Computed values

Calculations on the band of the Si-O stretch of OH bonded to Si (mixed with the bend of OH bonded to Si; motion of the slab's own bonds; 6 modes per cell) at the reacting site before the step O-H* + SiMe2(NMe2)2 → O-SiMe(NMe2)2* + CH4 on α-cristobalite SiO<sub>2</sub>(101) with a single-silanol density of 4.9 nm⁻² (cell area 1.6 nm²) with r²SCAN+rVV10 yield a mean length of the stretching bonds of 1.630 Å, a Cartesian force constant between the bond's two atoms (along the bond) of 26.3 eV/Å² and a share of the named motion in the band of 55 %.

Calculations on the band of the symmetric N-H stretch of NH2 bonded to Si (one mode per cell) at the reacting site after the step N-H* + HfI4 → N-HfI3* + HI on β-Si3N4(0001) with 6.0 NH2 and 6.0 NH per nm² (1.5 nm² cell) with DFT (PBEsol) (remark: the product may have lower forms) yield a mean length of the stretching bonds of 1.022 Å.